Relaxed structures from a DFT study of AlEt3 adsorbed on a free monolayer of WS2

They can include metastable forms and reference structures, such as a clean host or a free molecule. Learned potentials proposed many of the starting structures, and made any amorphous part.

A slab (AlC6H15S32W16), relaxed in r2SCAN+rVV10 with the first atom held:
70
Lattice="12.6823 0 0 -6.3411 10.9832 0 0 0 24" pbc="T T F"
S 1.585 0.915 5
S 4.753 0.916 4.984
S 7.928 0.914 4.982
S 11.1 0.917 4.987
S 0 3.658 4.984
S 3.17 3.657 4.987
S 6.34 3.662 4.981
S 9.51 3.66 4.981
S -1.586 6.409 4.982
S 1.585 6.407 4.984
S 4.753 6.406 4.982
S 7.927 6.407 4.982
S -3.175 9.154 4.987
S -0.001 9.153 4.984
S 3.17 9.153 4.984
S 6.343 9.155 4.984
W 6.343 1.831 6.542
W 9.511 1.831 6.546
W -1.588 4.578 6.542
W 1.585 4.577 6.546
W 4.756 4.576 6.546
W 7.926 4.576 6.545
W -3.171 7.322 6.546
W -0.001 7.322 6.547
W 3.17 7.322 6.547
W 6.34 7.32 6.542
W -1.586 10.068 6.546
W 1.585 10.068 6.547
W 4.755 10.068 6.546
W -0.004 1.833 6.555
W 3.174 1.832 6.555
W -4.757 10.064 6.555
S 1.585 0.916 8.126
S 4.766 0.915 8.102
S 7.925 0.916 8.108
S 11.092 0.915 8.112
S -0.005 3.67 8.102
S 3.172 3.665 8.112
S 6.342 3.66 8.108
S 9.511 3.662 8.108
S -1.586 6.406 8.108
S 1.584 6.407 8.11
S 4.756 6.407 8.108
S 7.925 6.406 8.108
S -3.168 9.149 8.112
S 6.335 9.144 8.103
S 0 9.153 8.11
S 3.17 9.152 8.111
H 3.873 1.955 10.57
H -0.455 2.38 10.583
H 1.53 4.06 10.561
H -4.997 9.413 10.571
H 5.239 10.294 10.572
H -2.015 10.377 10.574
Al 1.588 0.923 11.146
C 4.421 0.042 11.45
C 3.515 1.275 11.353
C 0.32 2.415 11.359
C 0.932 3.818 11.445
C 5.753 9.889 11.45
C -5.409 10.061 11.355
H 5.481 0.301 11.542
H 0.176 4.604 11.545
H 5.449 8.841 11.542
H 3.609 1.87 12.274
H -0.232 2.2 12.286
H 1.604 3.905 12.302
H -4.941 9.682 12.276
H -2.178 10.41 12.315
H 5.346 10.42 12.314

A slab (AlC6H15S32W16), relaxed in r2SCAN+rVV10 with the first atom held:
70
Lattice="12.6823 0 0 -6.3411 10.9832 0 0 0 24" pbc="T T F"
S 1.585 0.915 5
S 4.749 0.915 5.002
S 7.923 0.913 4.998
S 11.094 0.913 4.998
S 0 3.662 5.002
S 3.167 3.659 5.017
S 6.335 3.661 4.999
S 9.511 3.659 4.997
S -1.589 6.404 4.997
S 1.582 6.401 5
S 4.753 6.401 5.002
S 7.923 6.406 4.997
S 6.337 9.149 4.997
S -3.173 9.15 4.997
S -0.004 9.152 4.997
S 3.167 9.151 4.998
W -0.004 1.828 6.56
W 3.167 1.824 6.572
W 6.339 1.828 6.56
W 9.509 1.829 6.561
W -1.589 4.575 6.561
W 1.579 4.577 6.572
W 4.757 4.576 6.572
W 7.925 4.575 6.558
W -3.174 7.32 6.56
W -0.005 7.321 6.558
W 3.167 7.321 6.56
W 6.338 7.32 6.561
W -4.759 10.064 6.558
W -1.589 10.066 6.561
W 1.582 10.066 6.561
W 4.753 10.066 6.561
S 1.575 0.905 8.119
S 4.758 0.91 8.127
S 7.924 0.913 8.124
S 11.094 0.913 8.124
S -0.009 3.656 8.127
S 3.168 3.659 8.142
S 6.349 3.657 8.118
S 9.508 3.66 8.123
S -1.588 6.406 8.124
S 1.578 6.416 8.119
S 4.753 6.411 8.126
S 7.925 6.404 8.124
S -3.175 9.15 8.124
S -0.004 9.15 8.123
S 3.167 9.151 8.124
S 6.339 9.151 8.123
H 3.122 0.537 10.599
H 1.133 2.208 10.621
H 5.452 2.624 10.621
H 5.901 5.183 10.598
H 0.489 5.265 10.604
H 2.931 6.154 10.618
Al 3.172 3.662 11.205
C 1.902 2.17 11.403
C 5.1 3.309 11.402
C 2.515 5.508 11.402
C 2.519 0.768 11.482
C 6.004 4.545 11.48
C 0.993 5.674 11.484
H 7.065 4.29 11.568
H 0.684 6.721 11.571
H -4.575 10.961 11.571
H 3.188 0.677 12.341
H 1.342 2.375 12.328
H 5.203 2.722 12.327
H 0.582 5.143 12.346
H 5.749 5.17 12.34
H 2.975 5.892 12.325

A slab (AlC6H15S32W16), relaxed in r2SCAN+rVV10 with the first atom held:
70
Lattice="12.6823 0 0 -6.3411 10.9832 0 0 0 24" pbc="T T F"
S 1.585 0.915 5
S 4.749 0.916 4.998
S 7.92 0.914 4.998
S 11.092 0.914 4.997
S -0.003 3.66 4.996
S 3.166 3.659 5.014
S 6.332 3.661 5.001
S 9.504 3.658 4.995
S -1.59 6.407 4.994
S 1.58 6.402 4.999
S 4.75 6.402 4.997
S 7.922 6.404 4.995
S -3.177 9.151 4.995
S -0.003 9.15 4.996
S 3.165 9.151 4.997
S 6.336 9.153 4.996
W -0.005 1.828 6.558
W 3.166 1.825 6.569
W 6.336 1.829 6.56
W 9.506 1.829 6.56
W -1.593 4.575 6.554
W 1.576 4.577 6.567
W 4.754 4.578 6.569
W 7.921 4.575 6.56
W -3.176 7.321 6.558
W -0.006 7.321 6.559
W 3.165 7.321 6.559
W 6.338 7.322 6.555
W -4.761 10.066 6.56
W -1.59 10.064 6.556
W 1.58 10.066 6.56
W 4.751 10.066 6.56
S 1.576 0.91 8.125
S 4.756 0.905 8.117
S 7.921 0.914 8.124
S 11.092 0.914 8.123
S -0.016 3.659 8.114
S 3.164 3.66 8.139
S 6.34 3.659 8.126
S 9.507 3.66 8.121
S -1.591 6.404 8.121
S 1.578 6.41 8.124
S 4.755 6.415 8.116
S 7.921 6.407 8.121
S -3.175 9.151 8.122
S -0.006 9.151 8.121
S 3.166 9.151 8.124
S 6.336 9.15 8.121
H 3.379 1.184 10.574
H 0.391 2.147 10.586
H 5.822 2.074 10.597
H 0.848 4.71 10.577
H 5.174 5.127 10.599
H 3.193 6.81 10.574
Al 3.128 3.674 11.159
C 3.784 1.828 11.364
C 1.202 4.03 11.363
C 4.398 5.164 11.374
C 5.304 1.661 11.468
C 0.291 2.8 11.458
H -0.768 3.062 11.542
C 3.789 6.568 11.458
H 5.611 0.613 11.555
H 4.546 7.353 11.558
H 3.31 1.443 12.28
H 0.543 2.188 12.328
H 5.703 2.187 12.338
H 1.107 4.627 12.283
H 4.95 4.949 12.302
H 3.116 6.658 12.314

A slab (AlC6H15S32W16), relaxed in r2SCAN+rVV10 with the first atom held:
70
Lattice="12.6823 0 0 -6.3411 10.9832 0 0 0 24" pbc="T T F"
S 1.585 0.915 5
S 4.754 0.915 5.004
S 7.924 0.915 5.004
S 11.092 0.913 5
S -0.004 3.664 5
S 3.168 3.662 5.002
S 6.338 3.661 5.003
S 9.508 3.662 5.002
S -1.589 6.409 5.004
S 1.582 6.407 5.005
S 4.752 6.407 5.003
S 7.924 6.408 5.003
S -3.174 9.153 5.004
S -0.003 9.153 5.005
S 3.166 9.152 5.004
S 6.338 9.152 5.001
W -0.003 1.831 6.557
W 3.169 1.832 6.565
W 6.339 1.831 6.567
W 9.509 1.832 6.565
W -1.591 4.577 6.565
W 1.583 4.576 6.565
W 4.753 4.577 6.565
W 7.923 4.577 6.565
W -3.175 7.323 6.567
W -0.003 7.322 6.567
W 3.167 7.321 6.566
W 6.338 7.322 6.564
W -4.76 10.068 6.565
W -1.589 10.068 6.567
W 1.582 10.068 6.567
W 4.753 10.066 6.564
S 1.581 0.919 8.122
S 4.754 0.916 8.128
S 7.925 0.916 8.13
S 11.098 0.914 8.122
S -0.006 3.658 8.123
S 3.17 3.662 8.127
S 6.338 3.662 8.129
S 9.506 3.663 8.127
S -1.59 6.408 8.129
S 1.582 6.405 8.13
S 4.753 6.407 8.129
S 7.923 6.407 8.129
S -3.176 9.154 8.13
S -0.003 9.153 8.13
S 3.167 9.152 8.128
S 6.338 9.15 8.127
H -1.343 4.59 10.544
H 4.61 10.248 10.543
H 3.072 1.589 10.551
H 10.264 2.256 10.704
H 1.587 3.686 10.707
H -5.513 10.487 10.714
Al -0.004 1.816 11.4
C 2.961 2.182 11.464
C 10.908 2.668 11.493
C 1.62 2.923 11.496
H 3.82 2.858 11.512
C -1.803 4.199 11.456
H 9.864 4.605 11.5
H 5.332 8.965 11.506
C 5.175 10.048 11.458
C -6.196 10.84 11.498
H 3.052 1.482 12.298
H -1.245 4.631 12.291
H 4.518 10.317 12.289
H 10.438 2.312 12.422
H 1.545 3.508 12.425
H -5.658 10.615 12.431
